DFT results

rev-vdW-DF2 predicts that the Mo_2 cluster on α-cristobalite SiO₂(101) with 4.9 Si-CH₃ groups per nm² (unreacted with the surface) (remark: the same calculation in r2SCAN+rVV10 missed its lab check; rests on an intact structure that is metastable against reacting with the surface; the flat form isn't level) has an energy of the heaped or upright form less the flat-lying form of -0.13 eV.